{"formula": "ScAl6BAs8", "sg": "#156", "xc": "MGGAC", "electron effective mass m* [mₑ]": 0.16}
{"formula": "CdZn2HgSe4", "sg": "I-4", "xc": "r2SCAN", "electron effective mass m* [mₑ]": 0.08}
{"formula": "chalcopyrite CuGaS2", "case": "+1.5% [100] uniaxial strain", "measured": "unstrained CuGaS2 (I-42d): electron mass 0.13 m_e (phase-shift-difference)", "xc": "r2SCAN", "electron effective mass m* [mₑ]": 0.17}
{"formula": "Sr2TeSe2", "sg": "#139", "case": "at 1 gigapascals", "xc": "HSE06", "electron effective mass m* [mₑ]": 0.31}
{"formula": "Sr2HFBr2", "sg": "#115", "case": "constrained to the Ba2HFBr2 lattice", "xc": "MVS", "electron effective mass m* [mₑ]": 0.57}
{"formula": "La2S2HF", "sg": "#187", "xc": "r2SCAN", "electron effective mass m* [mₑ]": 0.48}
{"formula": "BaZrV2O8", "sg": "P-3m1", "xc": "AM05", "electron effective mass m* [mₑ]": 1.05}
{"formula": "GaNbO4", "sg": "Cmmm", "xc": "PBEsol", "electron effective mass m* [mₑ]": 0.60}
{"formula": "ScSiGeTaO8", "sg": "#119", "case": "under biaxial strain of +2.4% in the (001) plane", "xc": "PBEsol", "electron effective mass m* [mₑ]": 2.15}
{"formula": "GdAgOSe", "sg": "#129", "xc": "PBEsol+SOC", "electron effective mass m* [mₑ]": 0.19}
{"formula": "Zn2AlNSe2", "sg": "#36", "xc": "HSE06", "electron effective mass m* [mₑ]": 0.18}
{"formula": "Cs2Ag3I2Br3", "sg": "#12", "xc": "LDA", "electron effective mass m* [mₑ]": 0.29}
{"formula": "Na2TaNbO6", "sg": "Imm2", "xc": "r2SCAN+rVV10", "electron effective mass m* [mₑ]": 0.47}
{"formula": "SrPb2SnTe4", "sg": "#123", "case": "shear strain of +2.25% between the [110] and [001] directions", "xc": "r2SCAN", "electron effective mass m* [mₑ]": 0.16}
{"formula": "C7H16F3NO3S", "sg": "#2", "xc": "r2SCAN+D3(BJ)", "remark": "doubtful: the cell isn't fully relaxed", "electron effective mass m* [mₑ]": 1.09}
{"formula": "Sc4SSe3Te2", "sg": "#160", "xc": "r2SCAN+rVV10", "electron effective mass m* [mₑ]": 0.70}
{"formula": "In5GaAlN7", "sg": "#160", "xc": "PBEsol", "electron effective mass m* [mₑ]": 0.11}
{"formula": "C12H30I4N2", "sg": "#12", "case": "at 6 gigapascals", "xc": "HLE17", "electron effective mass m* [mₑ]": 1.90}
{"formula": "Mg2CuAlSe4", "sg": "#121", "xc": "PBEsol", "electron effective mass m* [mₑ]": 0.15}
{"formula": "C6Cl4O2", "sg": "#14", "case": "at 3 gigapascals", "xc": "HLE16", "remark": "doubtful", "electron effective mass m* [mₑ]": 2.92}
{"formula": "As3InS6", "sg": "#36", "xc": "r2SCAN", "electron effective mass m* [mₑ]": 0.35}
{"formula": "KVSe2", "sg": "#194", "xc": "r2SCAN", "electron effective mass m* [mₑ]": 0.97}
{"formula": "Zn6Hg2S6TeSe", "sg": "#44", "case": "under biaxial strain of -0.8% in the (001) plane", "xc": "r2SCAN", "electron effective mass m* [mₑ]": 0.13}
{"formula": "CH7P7O4", "sg": "Pc", "case": "+2% biaxial strain in the (100) plane, other dimensions held", "xc": "HSE06+D3", "electron effective mass m* [mₑ]": 2.52}
{"formula": "AgBC4PN3", "sg": "#160", "case": "-1.2% [11-20] uniaxial strain", "xc": "r2SCAN", "remark": "doubtful", "electron effective mass m* [mₑ]": 3.06}
{"formula": "He", "sg": "#225", "xc": "LDA", "electron effective mass m* [mₑ]": 1.10}
{"formula": "C6H3Cl2NO2", "sg": "P21/m", "case": "at 2 GPa", "xc": "r2SCAN+D4", "electron effective mass m* [mₑ]": 2.08}
{"formula": "Rb2PdSSe", "sg": "Cm", "xc": "PBEsol", "remark": "doubtful", "electron effective mass m* [mₑ]": 0.66}
{"formula": "PbZn6S7", "sg": "#160", "case": "constrained to the CdZn6S7 lattice", "xc": "BEEF-vdW", "electron effective mass m* [mₑ]": 1.08}
{"formula": "ZnGaSbS", "sg": "#160", "xc": "r2SCAN", "remark": "doubtful: the gap is so narrow that the bands may be inverted", "electron effective mass m* [mₑ]": 0.13}
{"formula": "LiTiIrSn", "sg": "#216", "xc": "HSE06", "remark": "doubtful", "electron effective mass m* [mₑ]": 1.45}
{"formula": "C4H4N2O3", "sg": "#2", "case": "at 1.5 gigapascals", "xc": "r2SCAN+D4", "electron effective mass m* [mₑ]": 2.03}